Simulation summary

Calculations on Zn3Se2Te in Cc with GGA-PBEsol yield an electron effective mass m* of 0.09 m_0.

With r²SCAN, we obtain for V_Ni^{0} (next to 4 Mn and 8 Ni) in CrMnNi6 in P4/mmm, tetragonal (32-atom host supercell) an average outward relaxation of the first-neighbor shell around the defect of -0.017 Å and a displacement d_max of the most displaced host atom of 0.082 Å.

With r²SCAN, we obtain for P_Ca^{0} in CaRh4P3 in P4/mmm, tetragonal (supercell size: 32 atoms, reference: pure elements) a ΔEf of 4.17 eV.

With MACE-MPA-0 (machine-learned potential), we obtain for Cu_Li^{0} in Li2Cu2TeO6 in C2/m, monoclinic (supercell size: 33 atoms, reference: pure elements) a ΔEf of 3.02 eV.

Calculations on V_Ir^{0} in L12 ScIr3 in Pm-3m, cubic (32-atom host supercell) with HSE yield a near-Fermi-level density of states (DOS, window half-width ≈ 0.4 eV) of 0.657 states/eV per atom.

With rVV10, we obtain for RhTeBr in C2/m an electron effective mass m* of 0.35 m_0.

With r²SCAN, we obtain for a neutral Al-on-In antisite in Sc3In2AlN6 in P-3m1 (36-atom cell) an average outward relaxation of the first-neighbor shell around the defect of -0.144 Å and a displacement d_max of the most displaced host atom of 0.145 Å.

With r²SCAN, we obtain for Br_S in Fe2SSe in P4mm, tetragonal (substituted fraction x = 1/8) a near-Fermi-level density of states (DOS, window half-width ≈ 0.4 eV) of 0.502 states/eV per atom, a spin polarization near EF of -6.12 %, a total spin magnetic moment of the cell of 56.8 μ_B and a maximum atom-resolved spin moment of 3.326 μ_B.

Calculations on Pd_Lu^{0} in LuPdAs in P31m, trigonal (supercell size: 27 atoms, reference: pure elements) with GGA-PBEsol yield a ΔEf of 2.94 eV.

With r²SCAN, we obtain for Mo_V in ZrVAg in P4/nmm, tetragonal (substituted fraction x = 1/8) a length of lattice vector a of 3.100 Å, a c of 11.19 Å, a mean dopant–neighbour distance over the 4 closest atoms of 2.568 Å and a ΔV_atom/V_atom of 0.558 %.

Calculations on Ga_Cu^{0} in Pt2CuGa in I4/mmm, tetragonal (32-atom host supercell) with rev-vdW-DF2 yield a near-Fermi-level density of states (DOS, window half-width ≈ 0.4 eV) of 0.247 states/eV per atom.

Calculations on MnRh6Al5 in Cmmm, orthorhombic with GGA-PBEsol yield a total magnetic moment per atom of 0.37 μ_B/atom.